First-principles data

Formula  Space group  Case  Theory  Remark  Result
RaSr2S3  P-3m1  -  DFT-HSE06  -  lattice parameter a 4.391 Å; c 10.83 Å; crystallographic density Dx 4.569 g/cm³; ⟨dNN⟩ 3.084 Å; mean interatomic distance between radium and its 6 nearest neighbouring atoms 3.233 Å
Bi2 Nb1 Ta1  Pmm2  (010) in-plane biaxial strain of +2%, no out-of-plane cell relaxation  PET-MAD-S 1.6 (machine-learned potential)  without LO-TO splitting  ω_max(Γ) 212 1/cm
bismuth oxytelluride  I4/mmm  [001] axis strained uniaxially by +1%  PET-MAD-S 1.6 (machine-learned potential)  -  mean atomic volume 20 A^3/atom
Ti2Rh2CoNi3  Fmmm  -  MACE-MPA-0 (machine-learned potential)  -  arithmetic mean of the Voigt and Reuss shear moduli 108.6 GPa; modulus of elasticity (Hill average) 276.4 GPa; ω_max(Γ) of the simulation cell 263.5 1/cm; mixing energy relative to TiRhCo₂ and TiRhNi₂ in the P4/mmm structure 0.469 meV atom⁻¹; polycrystalline Poisson's ratio ν (Hill average) 0.272; polycrystalline P-wave velocity 6.310 km s⁻¹
MgY2ScN  P4/mmm  -  HSE12s  -  calculated energy gap 0.0 eV
Al1 Na1 Se4 Si1  I4̄  with the lattice vectors of AgAlSiSe₄  AM05  -  calculated lowest direct bandgap 2.756 eV
Mo3Co3Al2  R32  at 8 GPa  DFT-PBEsol  without LO-TO splitting  ω_max(Γ) 361 1/cm
Cu1 Ni1 Ta1  P6̄m2  -  MACE-MPA-0 (machine-learned potential)  -  mean atomic volume 14 A^3/atom
KIF2  P63/mmc  -  HSEsol  -  lowest zone-center optical phonon frequency (negative if imaginary) -28.18 1/cm
Ge2 Ir1 La1 Sn1  I4mm  -  DFT-PBEsol  -  ΔHf -0.7 eV per atom
Cd1 Pb2 S5 Sn2  R3̄m  -  DFT-PBEsol  -  elastic stiffness constant C44 33.33 GPa; polycrystalline Poisson's ratio ν (Hill average) 0.322; polycrystalline P-wave velocity 3.907 km s⁻¹; polycrystalline transverse sound velocity 2.003 km s⁻¹; elastic Debye temperature θD 232.7 K
Hf2 N3 Na1  P3̄m1  -  BLYP  -  lowest zone-center optical phonon frequency (negative if imaginary) 59.40 1/cm
Ge3 O8 Si1  P2/m  -  PET-OMAD-S (machine-learned potential)  without LO-TO splitting  ω_max(Γ) 858 1/cm
Ga1 La1 Pd1 Si1  R3m  -  DFT-r2SCAN  -  ρ(300 K) 26 μΩ-cm
Bi1 Ge2 Sc1 Se5  P3m1  -  rVV10  -  calculated energy gap 0.0 eV
Ag1 Ni1 Sn1  P4₂/mmc  -  PET-OMat-S (machine-learned potential)  -  lowest zone-center optical phonon frequency (negative if imaginary) 23.48 1/cm
Ti3RePd2  P4/mmm  -  HISS  -  mean atomic volume 15 A^3/atom
half-Heusler ZrRuTe  -  [111] axis strained uniaxially by +0.8%  revTPSS  -  ΔE vs. the undeformed cell 0.663 meV atom⁻¹; stress along the uniaxial loading direction (positive for tension) 1.317 GPa
Ag1 Cl6 Na2 Sc1  R3̄  -  DFT-r2SCAN  -  mean clamped-ion dielectric constant 3.140; n∞ (orientational average) 1.772; refractive index difference ne − no 0.028
Al1 Au2 Zn1  P4/mmm  with the lattice vectors of MgAu₂Al  DFT (LDA)  -  N(E) within ~0.2 eV of EF 0.264 states/eV per atom; average Fermi velocity 11.88 10⁵ m/s
I2 Se2 Zr1  C2/m  -  rVV10  -  calculated lowest direct bandgap 1.042 eV
LaZn3Si  I4mm  on the lattice of LaZn3Al  DFT-r2SCAN  -  ρ(300 K) 25 μΩ-cm
Hf2 Li1 N1 Zr1  P4/mmm  -  DFT-r2SCAN  -  ΔHf -0.6 eV per atom
C1 Si3  C2/m  biaxially strained by +0.75% in the (001) plane  optB86b-vdW  -  N(E) within ~0.2 eV of EF 0.261 states/eV per atom